DFT results

[r²SCAN+rVV10] amorphous HfF4, ligand transfer F* + SiHCl(CH3)2 → H* + SiFCl(CH3)2, which hands H to a top Hf atom (originally bonded to 6 F), 1.39 nm² surface cell (remark: one site of one small amorphous model): H-Hf distance at the transition state (a bond that the reaction forms) = 1.93 Å, Si-F distance at the transition state (a bond that the reaction forms) = 1.92 Å, Si-H distance at the transition state (a bond that the reaction breaks) = 1.69 Å, F-Hf distance at the transition state (a bond that the reaction breaks) = 2.05 Å, lower bound on the transition state's imaginary frequency = 90 cm-1